DFT results

1. hexagonal Sb2Te: r²SCAN+D3(BJ) cell length a 4.308 Å, c 17.78 Å, theoretical density 6.472 g/cm³, mean nearest-neighbor separation 2.981 Å, minimum first-shell distance around Te 3.004 Å, longest Te bond length in the first coordination shell 3.166 Å [lab value: a = 4.274, c = 17.652 Å (trigonal)]
2. In2AlSb3 [Cm]: DFT-PBEsol cell length a 6.431 Å, length of lattice vector b 5.749 Å, c 8.485 Å, theoretical density 6.762 g/cm³, mean nearest-neighbor separation 2.892 Å, conventional-cell β 103.1 deg
3. HfTaPt10 [C2/m], -3% (001) biaxial strain: DFT-r2SCAN cell length a 7.659 Å, length of lattice vector b 7.800 Å, c 6.455 Å, theoretical density 20.83 g/cm³, mean nearest-neighbor separation 2.721 Å, minimum first-shell distance around Pt 2.716 Å
4. TaMnRh2 [P4/mmm]: DFT-PBEsol cell length a 3.863 Å, c 3.725 Å, theoretical density 13.20 g/cm³, mean nearest-neighbor separation 2.683 Å, average nearest-neighbor distance around Rh (CN = 12) 2.699 Å
5. W4S3Se5 [P3m1]: r²SCAN+D3(BJ) cell length a 3.247 Å, c 25.66 Å, theoretical density 8.694 g/cm³, mean nearest-neighbor separation 2.468 Å
6. ordered Ba0.8Ca0.2Te [I4/mmm]: DFT-r2SCAN cell length a 4.927 Å, c 34.60 Å, theoretical density 4.855 g/cm³, mean nearest-neighbor separation 3.384 Å
7. Ta4AlW5 [P4/mmm], -0.5% (001) biaxial strain: DFT-r2SCAN cell length a 3.261 Å, c 15.46 Å, theoretical density 16.86 g/cm³, mean nearest-neighbor separation 2.763 Å, minimum first-shell distance around W 2.678 Å, longest W bond length in the first coordination shell 3.261 Å
8. GaAl6P4As3 [R3m]: DFT-r2SCAN cell length a 3.931 Å, c 67.42 Å, theoretical density 3.203 g/cm³, mean nearest-neighbor separation 2.391 Å